Calculated properties

Crystal  Space group  System  Functional  Result
BaSnS3(010) surface  Pnma  5.9-Å-thick slab  DFT-HSE06  theoretical band gap 2.9 eV
HfPt2Cu  -  (100) film, about 8 Å thick ({110} on the underlying tetragonal axes), with Ag for the outermost Cu  DFT-HSE06  density of states within about 0.2 eV of the Fermi level 0.634 states/eV per atom
Au2SiTe4  I-42m  -  DFT-PBEsol  energy of formation 0.0 eV/atom
A15 Mo3Sn  Pm-3n  Al_Sn, substitution level 1/8  DFT-r2SCAN  lattice constant a 5.076 Å; mean distance from the doped site to its 12 nearest neighbours 2.782 Å; change in volume per atom -1.021 %